Simulation summary

Compound	Symmetry	Functional	Formation energy [eV/atom]
LaIrAl2Si	I4mm	DFT (PBE)	-0.84
YTaSiO6	P-1	DFT (PBE)	-3.05
Co3CrO4(OH)4	P2_12_12_1	r2SCAN+rVV10	-1.42
Sr2CuZn2As3	P63/mmc	HSE06 hybrid DFT	-0.85
Li3Mn7Cu3P7	Cm	r2SCAN meta-GGA	-0.53
Ni7B3	P6_3mc	DFT (PBE)	-0.27
Y3MgH4	P4/mmm	r2SCAN meta-GGA	-0.61
La2GeI2	Pnma	r2SCAN+rVV10	-1.37
Mg3MnS4	Pm-3m	r2SCAN meta-GGA	-1.53
Ti3Zn2B5	R-3m	DFT (PBE)	-0.80
Pt2SBr2	P6222	DFT (PBE)	-0.23
MgCd2MnTe4	Pmn2_1	r2SCAN+rVV10	-0.64
Cs2ThBr6	Fm-3m	r2SCAN+rVV10	-2.08
epsilon-Ag2V4O11	C2/m	r2SCAN meta-GGA	-2.12
AgY2PSe2	P-3m1	r2SCAN meta-GGA	-1.55
Li2Ca2MgO4	R-3m	r2SCAN meta-GGA	-2.69